DFT results

## TaYGe (space group I4/mmm, No. 139)
r2SCAN results
principal EFG component Vzz at the Ge site: -0.32 ×10²¹ V/m²
Ge quadrupolar asymmetry parameter ηQ: 0.00
magnitude of the Ge quadrupole coupling constant: 1.53 MHz
highest Ge NQR frequency: 0.255 MHz

## YLa2Te4 (space group Imma, No. 74)
r2SCAN+rVV10 results
principal EFG component Vzz at the Y site: -2.68 ×10²¹ V/m²
Y quadrupolar asymmetry parameter ηQ: 0.04

## GdMo5O8 (space group P21/c)
r2SCAN+U results
principal EFG component Vzz at the Gd site: -15.0 ×10²¹ V/m²
Gd quadrupolar asymmetry parameter ηQ: 0.68
magnitude of the Gd quadrupole coupling constant: 462 MHz
highest Gd NQR frequency: 248 MHz

## In3Pd3Y2Gd (space group Amm2, No. 38)
r2SCAN results
principal EFG component Vzz at the Gd site: 2.96 ×10²¹ V/m²
Gd quadrupolar asymmetry parameter ηQ: 0.52
magnitude of the Gd quadrupole coupling constant: 90.9 MHz
highest Gd NQR frequency: 47.5 MHz
principal EFG component Vzz at the Y site: 2.07 ×10²¹ V/m²
Y quadrupolar asymmetry parameter ηQ: 0.51

## InAuSm (space group P-62m, No. 189)
r2SCAN results
principal EFG component Vzz at the In site: -5.66 ×10²¹ V/m²
In quadrupolar asymmetry parameter ηQ: 0.36
magnitude of the In quadrupole coupling constant: 106 MHz
highest In NQR frequency: 17.4 MHz

## W3NbTa4 (space group Pmmm, No. 47)
r2SCAN results
principal EFG component Vzz at the Nb site: 1.82 ×10²¹ V/m²
Nb quadrupolar asymmetry parameter ηQ: 0.39
magnitude of the Nb quadrupole coupling constant: 14.1 MHz
highest Nb NQR frequency: 2.31 MHz

## Lu(CH3ON)2(HCO2)3 (space group C2, No. 5)
r2SCAN results
principal EFG component Vzz at the N site: -5.30 ×10²¹ V/m²
N quadrupolar asymmetry parameter ηQ: 0.26
magnitude of the N quadrupole coupling constant: 2.62 MHz
highest N NQR frequency: 2.13 MHz
principal EFG component Vzz at the Lu site: 4.41 ×10²¹ V/m²
Lu quadrupolar asymmetry parameter ηQ: 0.90

## BiSrLiCl6 (space group P-31c, No. 163)
r2SCAN+rVV10 results
principal EFG component Vzz at the Li site: 0.011 ×10²¹ V/m²
Li quadrupolar asymmetry parameter ηQ: 0.00
magnitude of the Li quadrupole coupling constant: 0.011 MHz
highest Li NQR frequency: 0.005 MHz
principal EFG component Vzz at the Sr site: 2.35 ×10²¹ V/m²
Sr quadrupolar asymmetry parameter ηQ: 0.00

## ZnIn2Ga (space group R3m)
r2SCAN results
principal EFG component Vzz at the Zn site: 4.53 ×10²¹ V/m²
Zn quadrupolar asymmetry parameter ηQ: 0.00
magnitude of the Zn quadrupole coupling constant: 13.4 MHz
highest Zn NQR frequency: 4.01 MHz
principal EFG component Vzz at the Ga site: 7.05 ×10²¹ V/m²
Ga quadrupolar asymmetry parameter ηQ: 0.00

## InYCa (space group P63/mmc, No. 194)
r2SCAN results
principal EFG component Vzz at the Ca site: -0.23 ×10²¹ V/m²
Ca quadrupolar asymmetry parameter ηQ: 0.00
magnitude of the Ca quadrupole coupling constant: 0.222 MHz
highest Ca NQR frequency: 0.048 MHz
principal EFG component Vzz at the Y site: -0.10 ×10²¹ V/m²
Y quadrupolar asymmetry parameter ηQ: 0.00

## Bi2Pt3Se2 (space group I213, No. 199)
r2SCAN results
principal EFG component Vzz at the Bi site: 31.6 ×10²¹ V/m²
Bi quadrupolar asymmetry parameter ηQ: 0.00
magnitude of the Bi quadrupole coupling constant: 322 MHz
highest Bi NQR frequency: 53.7 MHz
principal EFG component Vzz at the Se site: -4.25 ×10²¹ V/m²
Se quadrupolar asymmetry parameter ηQ: 0.00

## RbCe2SbS8 (space group Cm)
r2SCAN+rVV10 results
principal EFG component Vzz at the Sb site: -20.3 ×10²¹ V/m²
Sb quadrupolar asymmetry parameter ηQ: 0.71
magnitude of the Sb quadrupole coupling constant: 266 MHz
highest Sb NQR frequency: 73.9 MHz

## Au2Pt3La (space group P6/mmm, No. 191)
r2SCAN results
principal EFG component Vzz at the La site: 9.64 ×10²¹ V/m²
La quadrupolar asymmetry parameter ηQ: 0.00
magnitude of the La quadrupole coupling constant: 48.0 MHz
highest La NQR frequency: 10.3 MHz

## Mn4P6ON12 (space group I-43m)
r2SCAN results
principal EFG component Vzz at the O site: 0.00 ×10²¹ V/m²
principal EFG component Vzz at the N site: 5.15 ×10²¹ V/m²
N quadrupolar asymmetry parameter ηQ: 0.92
magnitude of the N quadrupole coupling constant: 2.55 MHz
highest N NQR frequency: 2.50 MHz

## UHg3Se2Cl6 (space group C2/m, No. 12)
r2SCAN+rVV10 results
principal EFG component Vzz at the Se site: -23.2 ×10²¹ V/m²
Se quadrupolar asymmetry parameter ηQ: 0.56

## C5H6ClN3O (space group Pnma, No. 62)
r2SCAN+rVV10 results
principal EFG component Vzz at the O site: 15.8 ×10²¹ V/m²
O quadrupolar asymmetry parameter ηQ: 0.39
magnitude of the O quadrupole coupling constant: 9.79 MHz
highest O NQR frequency: 2.85 MHz
principal EFG component Vzz at the Cl site: 34.4 ×10²¹ V/m²
Cl quadrupolar asymmetry parameter ηQ: 0.25

## AlTaZr (space group Imma, No. 74)
r2SCAN results
principal EFG component Vzz at the Zr site: -4.63 ×10²¹ V/m²
Zr quadrupolar asymmetry parameter ηQ: 0.79
magnitude of the Zr quadrupole coupling constant: 19.7 MHz
highest Zr NQR frequency: 5.39 MHz
principal EFG component Vzz at the Ta site: 23.3 ×10²¹ V/m²
Ta quadrupolar asymmetry parameter ηQ: 0.03

## RuPtSb6 (space group C2/m)
r2SCAN+rVV10 results
principal EFG component Vzz at the Ru site: -1.75 ×10²¹ V/m²
Ru quadrupolar asymmetry parameter ηQ: 0.26
magnitude of the Ru quadrupole coupling constant: 19.5 MHz
highest Ru NQR frequency: 5.77 MHz

## Zn3Rh4Mo (space group P4/mmm, No. 123)
r2SCAN results
principal EFG component Vzz at the Mo site: 1.11 ×10²¹ V/m²
Mo quadrupolar asymmetry parameter ηQ: 0.00
magnitude of the Mo quadrupole coupling constant: 0.593 MHz
highest Mo NQR frequency: 0.178 MHz
principal EFG component Vzz at the Rh site: -4.24 ×10²¹ V/m²
Rh quadrupolar asymmetry parameter ηQ: 0.94

## C5H3NO3S (space group Pna21, No. 33)
r2SCAN+rVV10 results
principal EFG component Vzz at the N site: -1.68 ×10²¹ V/m²
N quadrupolar asymmetry parameter ηQ: 0.39
magnitude of the N quadrupole coupling constant: 0.829 MHz
highest N NQR frequency: 0.703 MHz
principal EFG component Vzz at the S site: 16.2 ×10²¹ V/m²
S quadrupolar asymmetry parameter ηQ: 0.51

## N2H6AsF5 (space group Ama2, No. 40)
r2SCAN+rVV10 results
principal EFG component Vzz at the As site: -27.1 ×10²¹ V/m²
As quadrupolar asymmetry parameter ηQ: 0.07
magnitude of the As quadrupole coupling constant: 204 MHz
highest As NQR frequency: 102 MHz
principal EFG component Vzz at the N site: 8.75 ×10²¹ V/m²
N quadrupolar asymmetry parameter ηQ: 0.07

## C12H23BrO3 (space group P-1)
r2SCAN+rVV10 results
principal EFG component Vzz at the Br site: 66.5 ×10²¹ V/m²
Br quadrupolar asymmetry parameter ηQ: 0.01
magnitude of the Br quadrupole coupling constant: 497 MHz
highest Br NQR frequency: 248 MHz

## SnPd9Mg2 (space group I4mm, No. 107)
r2SCAN results
principal EFG component Vzz at the Sn site: -1.72 ×10²¹ V/m²
Sn quadrupolar asymmetry parameter ηQ: 0.00

## Zn2Rh3Ti (space group P4/mmm, No. 123)
r2SCAN results
principal EFG component Vzz at the Ti site: 1.47 ×10²¹ V/m²
Ti quadrupolar asymmetry parameter ηQ: 0.00
magnitude of the Ti quadrupole coupling constant: 8.76 MHz
highest Ti NQR frequency: 1.88 MHz
principal EFG component Vzz at the Zn site: -0.23 ×10²¹ V/m²
Zn quadrupolar asymmetry parameter ηQ: 0.00